PBEsol run on wurtzite AlN, migration of the Sn interstitial, path: the lowest for long-range travel within one plane, charge 0 (remark: depends on the cell's size; not checked against measurements) finished: migration energy ΔEm = 1.22 eV
PBEsol on r2SCAN geometries run on Ir in Fm-3m, Hf migration by the vacancy mechanism, on Ir's site, paired with a vacancy of Ir (remark: not checked against measurements) finished: migration energy for three-dimensional diffusion = 2.67 eV, highest transition-state energy among the impurity hops, referenced to the ground-state impurity–vacancy complex = 1.70 eV, solute–vacancy binding energy (positive = attractive) = -0.02 eV
PBEsol on r2SCAN geometries run on NiSi in Pnma, migration of the Pt interstitial, axes b < a < c (remark: not checked against measurements) finished: activation energy for migration in the [010] direction = 2.82 eV, Em in the (100) plane = 3.09 eV, migration energy for three-dimensional diffusion = 3.09 eV, formation energy of the highest transition state for Pt migration, referenced to bulk Pt = 3.37 eV, E_int − E_min, with E_int for the true interstitial and E_min for the lowest-energy form, on a host site = 1.90 eV, Em for the direct interstitial mechanism, solute never residing on a host site = 0.99 eV
RPBE run on rock-salt TiN in Fm-3m, Cu migration by the vacancy mechanism, path: the lowest for long-range travel, on Ti's site, paired with a vacancy of Ti (remark: not checked against measurements) finished: migration energy ΔEm = 2.62 eV
RPBE run on HfSi in Pnma, V_Si center (remark: the same calculation in r2SCAN missed its lab check on diffusion in compounds) finished: Em (∥ a) = 3.26 eV, Ea for diffusion ∥ a, including the formation energy, stoichiometric material at 300 °C = 5.26 eV, b-axis migration barrier = 0.84 eV, activation energy for diffusion along b (formation + migration), stoichiometric crystal at 300 °C = 2.84 eV, migration energy along the c axis = 3.26 eV, defect formation energy plus migration barrier along the c axis, stoichiometric crystal at 300 °C = 5.26 eV
PBEsol run on Nb in Im-3m, Re migration by the vacancy mechanism, path: the lowest for long-range travel, on Nb's site, paired with a vacancy of Nb finished: migration energy ΔEm = 1.80 eV
RPBE run on the Al vacancy on Sc-terminated C15 Al2Sc(100), ideal cut, lowest-energy termination (remark: the same calculation in r2SCAN missed its lab check on pure metals' adatoms; its lowest form is Sc vacancy plus Sc on Al's site; may include the magnetism of the slab's underside; uses lower magnetic states in which it wasn't relaxed; this ideal face wouldn't be stable in equilibrium) finished: diffusion barrier along the faster of two orthogonal surface directions = 1.12 eV, activation energy of diffusion, formation plus migration (along the faster of two perpendicular surface axes, stoichiometric crystal at 300 °C) = 1.52 eV, migration barrier counted from the lowest metastable state on its path (along the faster of two perpendicular surface axes) = 0.70 eV, hopping barrier in the slower of two perpendicular in-plane directions = 1.74 eV, activation energy of diffusion, formation plus migration (along the slower of two perpendicular surface axes, stoichiometric crystal at 300 °C) = 2.14 eV, migration barrier counted from the lowest metastable state on its path (along the slower of two perpendicular surface axes) = 1.32 eV
HSE06 run on A-La₂O₃, migration of the Ar interstitial, path: the lowest for long-range travel within one plane, charge 0 (remark: not checked against measurements) finished: migration energy ΔEm = 0.64 eV
HSE06 run on hafnon (HfO₄Si), migration of the Ti interstitial, path: the lowest for long-range travel along one line, charge +2 (remark: not checked against measurements) finished: migration energy ΔEm = 0.29 eV, migration volume (positive if pressure raises the barrier) = 1.0 Å³
optB86b-vdW on r2SCAN geometries run on NNb₂ in P3̄1m, migration of the W interstitial (remark: not checked against measurements; a lower, disordered structure isn't counted; a lower path may be missing) finished: Em in the (001) plane = 1.13 eV, upper-bound activation energy for migration in three dimensions = 1.30 eV, formation energy of the highest transition state for W migration, referenced to bulk W = 8.56 eV
r2SCAN run on hcp Ru in P63/mmc, Mg migration by the vacancy mechanism, path: the lowest for long-range travel, on Ru's site, paired with a vacancy of Ru finished: migration energy ΔEm = 2.30 eV
PBEsol run on bcc W(211) surface vacancy, ideal cut (remark: the same calculation in r2SCAN missed its lab check on pure metals' adatoms) finished: hopping barrier along [1̄11] = 1.39 eV, E_f + Em for diffusion parallel to [1̄11] = 2.60 eV, migration barrier perpendicular to [1̄11] = 2.25 eV, E_act for diffusion across [1̄11] (formation energy + hopping barrier) = 3.46 eV
r2SCAN run on AlNi in Pm3̄m, V_Al center (remark: this method missed its lab check on diffusion in compounds; its lowest form is Ni vacancy plus Ni on Al's site) finished: migration energy ΔEm = 2.06 eV, Ea of diffusion including the defect formation energy, stoichiometric compound at 300 °C = 3.37 eV, migration barrier Em (reference: lowest metastable intermediate on the minimum-energy path) = 1.57 eV
RPBE run on silicon vacancy on the Si/Ti-terminated (110) face of TiSi in the FeB structure, ideal cut (remark: the same calculation in r2SCAN missed its lab check on pure metals' adatoms; a lower path may exist; uses lower magnetic states in which it wasn't relaxed; another, rearranged cut of this plane is lower; this ideal face wouldn't be stable in equilibrium; the path runs obliquely to this direction) finished: hopping barrier along [001] = 1.53 eV, ΔEf + ΔEm for diffusive transport along [001], stoichiometric crystal at 300 °C = 3.15 eV, migration barrier perpendicular to [001] = 1.53 eV, E_f + Em, diffusion ⊥ [001], stoichiometric, 300 °C = 3.15 eV
PBEsol run on diffusion of the Al self-interstitial along the metastable form of the coincidence interface of Al3Sc(111) with N-terminated wurtzite AlN(000-1), matched at 4:13 surface cells, rotated by 13.9°, AlN strained by 3.2% and 3.2% (remark: the same calculation in r2SCAN missed its lab check; an idealized interface; may depend on the cell's width; the clean interface may be only metastable) finished: migration barrier Em, [101̄] direction = 1.65 eV, migration barrier Em, [1̄21̄] direction = 1.65 eV, minimum migration barrier over directions, relative to the bulk value = 1.61 eV, migration barrier in the easiest direction minus the bulk's, plus the segregation energy = -1.58 eV
r2SCAN run on TiTaN2 in I41/amd, Al migration by the interstitial mechanism, an ordered alloy (remark: not checked against measurements) finished: activation energy for migration in the [100] direction = 0.96 eV, migration energy for three-dimensional diffusion = 1.11 eV, formation energy of the highest transition state for Al migration, referenced to bulk Al = 8.58 eV
RPBE run on Ni₃Si in Pm3̄m, Siᵢ center (remark: the same calculation in r2SCAN missed its lab check on diffusion in compounds; its lowest form is Si on Ni's site plus Ni interstitial; uses lower magnetic states in which it wasn't relaxed) finished: migration energy ΔEm = 0.27 eV, Ea of diffusion including the defect formation energy, stoichiometric compound at 300 °C = 3.85 eV, ETS with the unreconstructed defect as the energy zero = 0.14 eV
PBEsol run on alpha-quartz GeO₂, O-vacancy-assisted migration of O-site Cl, path: the lowest for long-range travel along one line, charge +1 (remark: not checked against measurements) finished: migration energy ΔEm = 3.05 eV
HSE06 run on beta-Ga₂O₃ in C2/m, migration of the Ti interstitial, path: the lowest for long-range travel along one line, charge +4 (remark: not checked against measurements) finished: migration energy ΔEm = 0.84 eV
r2SCAN run on monoclinic HfO2 in P21/c, Ti migration by the interstitial mechanism, path: the lowest for long-range travel along one line, charge +4 (remark: not checked against measurements) finished: migration energy ΔEm = 2.43 eV
r2SCAN run on Al3Sc in Pm-3m, Ir migration by the vacancy mechanism, on Al's site, paired with a vacancy of Al (remark: not checked against measurements; activation energies built on it missed their lab check) finished: migration energy for three-dimensional diffusion = 1.91 eV, highest transition-state energy among the impurity hops, referenced to the ground-state impurity–vacancy complex = 1.91 eV
PBEsol run on Al₂La in Fd3̄m, Alᵢ center (remark: the same calculation in r2SCAN missed its lab check on diffusion in compounds) finished: migration energy ΔEm = 0.14 eV, Ea of diffusion including the defect formation energy, stoichiometric compound at 300 °C = 3.42 eV
r2SCAN run on HfN in Fm3̄m, Mo diffusing by the vacancy mechanism, on Hf's site, paired with a vacancy of Hf (remark: not checked against measurements; activation energies built on it missed their lab check) finished: migration energy for three-dimensional diffusion = 4.06 eV, highest transition-state energy among the impurity hops, referenced to the ground-state impurity–vacancy complex = 4.06 eV
HSE06 on r2SCAN geometries run on W2C in P-31m, Ag migration by the interstitial mechanism (remark: not checked against measurements; a hybrid on so coarse a k-mesh is unreliable in a metal) finished: Em in the (001) plane = 1.51 eV